Calculated properties

GGA-PBEsol predicts that ZrB2 [P6/mmm] (AlB2-type structure, in tension along [10-10], other stresses relaxed) (remark: the same calculation in r2SCAN missed its lab check) has a tensile σ_ideal (first true-stress peak) of 34.3 GPa.
PBEsol on rescaled r2SCAN geometries predicts that a free-standing 1.02 nm diameter [100] nanowire of Al3Ti [I4/mmm] (D022 structure, 20 atoms per repeat, as Al15Ti5) (remark: functionals differ widely on its moments) has a largest atomic moment, m_max of 0.28 μ_B, a lowest site magnetic moment (largest moment taken as positive) of 0.00 μ_B and a Σμ_i over all atoms in the 20-atom cell of 0.87 μ_B.